r²SCAN gives Ca₂Mn₁₂P₇ [No. 174] a nearest neighbours (Mn–P) of 2.33 Å and a nearest neighbours (Ca–P) of 2.94 Å.
r²SCAN gives TiVGe [I4/mmm] a nearest neighbours (V–V) of 2.54 Å and a nearest neighbours (Ti–Ge) of 2.61 Å.
r²SCAN predicts that BaPd₃As [No. 129] has a nearest neighbours (Pd–As) of 2.46 Å and a nearest neighbours (Ba–Pd) of 3.23 Å.
r2SCAN+rVV10 gives C12H8Ag2N4 [C2/c] a nearest neighbours (C–H) of 1.08 Å, a nearest neighbours (C–N) of 1.34 Å, a nearest neighbours (C–C) of 1.38 Å and a nearest neighbours (Ag–N) of 2.08 Å.